1. Ge7Si9 (R3m): HSE06 hybrid DFT (remark: doubtful: it includes the strain energy of another functional's geometry) formation energy per atom 0.0 eV atom⁻¹
2. Zn$_{3}$Sr$_{2}$ (Immm): mBEEF (remark: doubtful: it includes the strain energy of another functional's geometry) formation energy per atom -0.2 eV atom⁻¹
3. Cd4Zn3S7 (R3m): r2SCAN meta-GGA formation energy per atom -0.9 eV atom⁻¹
4. KAlPH (P63mc): GGA-PBEsol formation energy per atom -0.5 eV atom⁻¹